Calculated properties

crystal & space group & case & functional & electron effective mass [m₀] \\
\hline
Ga$_{2}$LaAg$_{3}$O$_{6}$ & #12 & -2% uniaxial deformation along [100] & HSE06 & 0.40 \\